Calculations on Os2P2NCl (Pc, no. 7) with r2SCAN meta-GGA (remark: doubtful: it includes the strain energy of another functional's geometry) yield an E_form of 0.05 eV per atom.
With GFN1-xTB (tight binding), we obtain for PbSi7C8 (P3m1, no. 156) a me* of 0.53 m_0.